Calculated properties

Crystal & Symmetry & Case & Functional & Remark & Result \\
\hline
amorphous Si₃N₄ (NH₂: 4.3 nm⁻², NH: 4.3 nm⁻²) & - & O atom (in a molecule with no bond to the surface; bonded to H and C; accepting an H bond from N, donating an H bond to N) of intact adsorbed acetic acid, θ = 0.86 nm⁻² & r²SCAN ΔSCF on r²SCAN+rVV10 geometries & not checked against measurements; one small patch, and a learned potential made the glass; the surface is metastable, as it has a lower form & core-level O 1s binding-energy shift (relative to O bonded to H and C in gaseous AcOH) -3.23 eV; initial-state part of the O 1s shift (relative to O bonded to H and C in gaseous AcOH) -1.40 eV; final-state (screening) part of the O 1s shift (relative to O bonded to H and C in gaseous AcOH) -1.83 eV \\
cleavage of one I atom from adsorbed SiBrI to form SiBr* and I* on the Sc/Si termination of ScSi(010) (axes chosen so that c < a < b) & - & - & harmonic transition-state theory on optB88-vdW//rev-vdW-DF2 & the same calculation in rev-vdW-DF2 missed its lab check on barriers; an adsorbate has partly split; no saddle was found on the path; further bonds break past the saddle & log10 of the backward rate constant in s⁻¹ (300 °C, per site at unit coverages) -2.8 \\
InGaZnO₄ (IGZO) & #10 & vacancy on the Ga sublattice adjacent to W incorporated on the In sublattice, Ga and Zn ordered in rows, charge -1, spin 1/2, on the In site with 6 O at a mean 2.19 Å, about C1 symmetry, nucleus: W with 6 O at 1.80 to 2.10 Å, part of the defect and with the most spin & DFT-HSE06 & transition-metal guests' couplings missed their lab check; sensitive to the k-mesh; much of the isotropic part may be the PAW potential's error; the PAW potential made test molecules' isotropic parts too large; the orbital term is left out, and may be large; the isotropic part lacks core polarization; in a test radical the isotropic part was over 25% off the all-electron value & principal ¹⁸³W hyperfine value (smallest in size) -75.5 MHz; principal ¹⁸³W hyperfine value (middle in size) -83.8 MHz; principal ¹⁸³W hyperfine value (largest in size) -183 MHz \\
CdS (cadmium sulphide) & #216 & fully relaxed (111)[112̄] shear deformation & DFT-r2SCAN & - & strain energy (at 1.4% shear strain) 0.2 meV/atom; strain energy (at 3.5% shear strain) 1.1 meV/atom; strain energy (at 7% shear strain) 4.2 meV/atom; strain energy (at 10.5% shear strain) 8.9 meV/atom; strain energy (at 14% shear strain) 15.1 meV/atom; strain energy (at 17.5% shear strain) 22.5 meV/atom \\
non-crystalline Ga-Zn oxide of metal composition Ga:Zn = 5:1 & - & O atom (bonded to 3 Ga at 1.85 to 1.90 Å) (the lower in coupling of 2 such), quenched sample no. 3, free of defects & HSE06 on r²SCAN geometries & such values missed their lab check; a learned potential made the glass & quadrupole coupling C_Q of ¹⁷O 5.24 MHz \\
Ru(0001), with a quarter layer of O in hcp hollows (2×2) & - & band of the torsion of CH3 bonded to three Ru (one mode per cell) at the reacting site after the step AlMe3 → AlMe2* + Me*, cell covering 1.0 square nanometres & r²SCAN+rVV10 & not checked against measurements; the product may have lower forms & infrared intensity (per cell, field normal to the surface) 0.0 km/mol \\
the aqueous reaction C2H12O4Si4 (SMILES C[Si]1(C)O[SiH2]O[SiH2]O[SiH2]O1) + H2O → Si(OH)(CH3)2(OSiH2OSiH2OSiH2OH) & - & undissociated molecules at 1 mol/L in pure water, no explicit solvent & DLPNO-CCSD(T)/CBS//B3LYP-D4 plus ωB97M-V/SMD solvation & checked against only a few measurements & Gibbs energy of reaction at 25 °C 32.2 kJ/mol \\
2×1-reconstructed (100) face of germanium with each row consisting of identically oriented OH–Ge–Ge–H dimers & - & band of the Ge-O stretch of OH bonded to Ge (2 modes per cell) at the reacting site after the step O-H* + MoO2Cl2 → O-MoO2Cl* + HCl, cell covering 1.3 square nanometres & rev-vdW-DF2 & the product may have lower forms & mean length of the stretching bonds 1.862 Å \\
the reaction Rh(CH2CHCH2)(CO)2* → Rh(CH2CHCH)(CO)2* + H* on Al/Rh-terminated RhAl(110) precovered with 2.0 CH2CHCH2 per nm² & - & 1.01 nm² cell & rev-vdW-DF2 & - & C-H distance in the transition state (breaking bond) 1.64 Å; magnitude of the transition state's imaginary frequency (rigid slab) 781 cm-1; net Bader charge on the adsorbate in the transition state -1.14 e; zero-point correction to the forward barrier -0.18 eV \\
OH-terminated α-cristobalite SiO₂(101) with 4.9 single Si-OH groups per nm² & - & band of the symmetric C-H stretch of CH3 bonded to Si (3 modes per cell) at the reacting site before the step O-SiMe3* + SiH(NMe2)3 → O-SiH(NMe2)2* + SiMe3(NMe2) (earlier: SiMe3(NMe2) binds at O-H and loses NMe2 as HNMe2), cell covering 1.6 square nanometres & DFT-PBEsol & not checked against measurements & infrared intensity (per cell, field normal to the surface) 1.6 km/mol \\
amorphous In-Ga oxide (In:Ga = 1:2) & - & O atom (bonded to 1 In and 2 Ga; 3.77 Å from the defect) at interstitial H (charge +1; as a hydroxyl; nearest metals Ga at 2.3 Å, Ga at 2.7 Å, In at 2.7 Å, Ga at 2.8 Å and Ga at 2.9 Å) & DFT-r2SCAN & not checked against measurements; a learned potential made the glass; includes a lasting rearrangement of the glass; without the cell's charged background, about 0.2 eV higher per unit of positive charge; with the core hole its sign may differ & initial-state O 1s binding-energy shift (relative to its element's mean in the defect-free film) -0.10 eV; initial-state O 1s binding-energy shift (relative to the same atom without the defect) -0.03 eV \\
hexagonal lanthana & #164 & Cr incorporated on the La sublattice, total magnetic moment 0 μB for q = +3 and 1 μB for q = +2 & HISS & this method missed its lab check & transition level above valence band (+3/+2) 0.92 eV; transition level below conduction band (+3/+2) 4.98 eV \\
non-crystalline In–Ga–Zn oxide with [In]:[Ga]:[Zn] = 5:1:6 & - & In atom (bonded to 5 O; 3.54 Å from the defect) at two interstitial H from a split H2 (charge 0; as one H on metal and a hydroxyl; the metals nearest to either H are Zn at 1.7 Å, Zn at 1.8 Å, In at 2.7 Å, Zn at 2.7 Å and Zn at 2.7 Å) & DFT-r2SCAN & such values missed their lab check, which had only other elements; a learned potential made the glass & quadrupole coupling C_Q of ¹¹⁵In 181 MHz; field-gradient asymmetry η 0.27 \\
titanium substituting for molybdenum in a free-standing 2H Janus MoSSe single layer & - & - & DFT-HSE06 & such sites, shapes and spins missed their lab check & Bader charge of the Ti atom (charge -1) 1.66 e; net spin moment (charge -2) 0.0 μB; distance from the Ti atom to its nearest neighbour, S (charge -2) 2.40 Å; Bader charge of the Ti atom (charge -2) 1.65 e \\
tetragonal (P42/nmc) Hf₀.₂₅Zr₀.₇₅O₂ doped with 3.12 at.% Ti (cation basis) & - & unstressed, disorder represented by a single Zr₂₄Hf₇TiO₆₄ quasirandom cell & r²SCAN+rVV10 & not checked against measurements & Hill bulk modulus 194 GPa; Hill shear modulus 66 GPa \\
wurtzite aluminum nitride & - & vacancy on the N sublattice adjacent to Ga incorporated on the Al sublattice, M_tot = 1 μ_B at q = 0, M_tot = 0 μ_B at q = -1, metastable state at q = 0 & DFT-HSE06 & - & mass-weighted displacement ΔQ between the charge states (0/-1) 1.57 amu^½ Å; largest displacement of an atom between the charge states (0/-1) 0.12 Å \\
α-aluminum oxide & #167 & Fe incorporated on the Al sublattice, charge state +1, 2 unpaired electrons, free-carrier scattering neglected, defect concentration 1 × 10²⁰ cm⁻³, directionally averaged & r²SCAN + T-matrix and Boltzmann transport & this method missed its lab check on dopants that give free carriers; the defect's scattering is probably a little low; leaves out scattering by the defect's spin or reorientation; the change in the bonds probably reaches beyond the atoms calculated & reduction of the lattice thermal conductivity at 300 K 10 %; added thermal resistivity at 300 K 2.9 m K/kW \\
CoAl & Pm-3m & in compression along [111], other stresses relaxed & DFT-r2SCAN & past the first instability in r2SCAN & transverse strain (along [1-10], at 18% compressive strain) 3.4 %; transverse strain (along [1-10], at 20% compressive strain) 3.9 %; transverse strain (along [1-10], at 22% compressive strain) 4.4 %; transverse strain (along [1-10], at 24% compressive strain) 5.0 %; transverse strain (along [1-10], at 26% compressive strain) 5.8 %; transverse strain (along [1-10], at 28% compressive strain) 6.5 % \\
gaseous AlMe2(OH) & - & name: hydroxodimethylaluminium & G0W0@ωB97X-D3(BJ)//ωB97X-D3(BJ) & not checked against measurements & binding energy of occupied level 2 (counted from the highest, with levels of like energy grouped) 11.7 eV; binding energy of occupied level 3 (counted from the highest, with levels of like energy grouped) 11.9 eV; binding energy of occupied level 4 (counted from the highest, with levels of like energy grouped) 13.0 eV; binding energy of occupied level 5 (counted from the highest, with levels of like energy grouped) 13.9 eV; binding energy of occupied level 6 (counted from the highest, with levels of like energy grouped) 14.1 eV; binding energy of occupied level 7 (counted from the highest, with levels of like energy grouped) 17.0 eV \\
rhombohedral perovskite LAO & - & vacancy on the La sublattice adjacent to F incorporated on the O sublattice, charge -2, atom: Al with 5 O at 1.86 to 1.91 Å and 1 F at 1.98 Å, 2.0 Å from the defect & r²SCAN ΔSCF & such values missed their lab check, which had only other elements & core-level Al 2p binding-energy shift (relative to the perfect crystal) 0.15 eV; initial-state part of the Al 2p shift (relative to the perfect crystal) 0.10 eV; final-state (screening) part of the Al 2p shift (relative to the perfect crystal) 0.05 eV \\
ZrSiO4 & I41/amd & interstitial H, charge +1, C1 symmetry, local vibrational mode: the 2nd highest of 4, a bend or wag of H across its bond to O & PBEsol at r²SCAN's lattice & - & harmonic wavenumber 1220 cm-1 \\
added K atom in a-Ta₅₀Si₂₀N₃₀ & - & initially placed in the largest voids and relaxed, averaged over sites & DFT-r2SCAN & a learned potential made the glass & Bader charge of K (at the easiest hop's saddle) 0.60 e; Bader volume of K (at the easiest hop's saddle) 14.6 Å³; magnetic moment of K (at the easiest hop's saddle) 0 μB; distance from K to its nearest atom (at the easiest hop's saddle) 2.55 Å \\
free-standing GeO₂(001) (α-PbO₂-type parent phase, Pbcn, No. 60, thickness of 6 cation layers) & - & planes indexed in a 4.3 × 5.3 × 4.8 Å lattice, (2×1) surface mesh, loading of 5 H₂O/46 Å² on each face & PBEsol on r²SCAN+rVV10 geometries & not checked against measurements; some molecules are loosely bound and turn easily; sensitive to the arrangement of H & magnitude of the difference between its faces' vacuum levels 0.00 eV \\
non-crystalline In–Ga–Zn oxide with [In]:[Ga]:[Zn] = 10:1:1 & - & In atom (bonded to 5 O; 3.09 Å from the defect) at interstitial H (charge -1; as H on metal; nearest metals In at 1.9 Å, In at 2.2 Å, Ga at 2.9 Å, Zn at 2.9 Å and In at 3.1 Å) & DFT-r2SCAN & such values missed their lab check, which had only other elements; a learned potential made the glass; usually not the lowest form at this charge & quadrupole coupling C_Q of ¹¹⁵In 232 MHz; field-gradient asymmetry η 0.72 \\